First-principles data

Task: estimate the HISS result for an S vacancy with added F near the interface of amorphous HfO₂ on monolayer MoS₂ (within 1L MoS₂, 1.5 Å away from interface no. 1) (remark: one site in one model; shallow levels aren't counted).
Answer: most stable charge state for E_F at the valence band maximum of monolayer MoS₂ 1 e and most stable charge state for E_F at the CBM of single-layer MoS₂ -1 e